Simulation summary

Formula, Symmetry, System, Functional, Substitution energy [eV]
In3Pt2, P-3m1, "substitutional Ta on the In site (6-fold site), 1 of 18 replaced", PET-MAD-S 1.6 (machine-learned potential), 0.76
trirutile NiO6Ta2, -, "substitutional Ti on the Ni site, 1 of 4 replaced", GGA-PBEsol, -4.80